First-principles data

Calculations on LaRuF7 (P-1, no. 2) with r2SCAN+rVV10 yield a density of 5.08 g cm⁻³, an energy relative to competing phases of 6 meV per atom and an atomization energy per atom of 5.00 eV atom⁻¹.
With r2SCAN+U, we obtain for TiV2O6 (Pnnm) a net magnetic moment μ of 0.00 μB/atom.
With r2SCAN+rVV10, we obtain for ScWAs3 (P1, no. 1) a ΔEf of -0.57 eV atom⁻¹.
Calculations on CoGeMoSe6 (P1, no. 1) with r2SCAN+rVV10 yield a ΔEf of -0.41 eV atom⁻¹.
Calculations on Ag2Ta2Se5 (P2_1/m, no. 11) with r2SCAN+rVV10 yield a density of 7.91 g cm⁻³, an energy relative to competing phases of 28 meV per atom and an atomization energy per atom of 4.70 eV atom⁻¹.
Calculations on SrY3HfN5 (P21/m) with r²SCAN yield a cell volume per atom of 14.6 Å^3/atom.
With r²SCAN, we obtain for Ba2CaMnSe4 (Cmc2_1, no. 36) a cell volume per atom of 30.8 Å^3/atom.
Calculations on GeSeS (Pmmn, no. 59) with r2SCAN+rVV10 yield a density of 4.26 g cm⁻³ and an atomization energy per atom of 3.59 eV atom⁻¹. In experiments on GeSeS (α), the density is 4 g/cm³.